Computed values

Compound; Symmetry; Theory; Result
LiCrSb4O8; P-4b2; r2SCAN; "shear modulus G 20 GPa; E 55 GPa"
Nb2Ga3Al5Si2; P321; PBEsol; "calculated density 5.23 g/cm^3; E_compound − E_competing phases 73 meV/atom; DOS(E_F) 0.19 per eV per atom"